Formula & Space group & Method & d$_{max}$ from P to its first coordination shell [Å] \\
\hline
Ga$_{4}$PAs$_{3}$ & Amm2 & PBE & 2.431 \\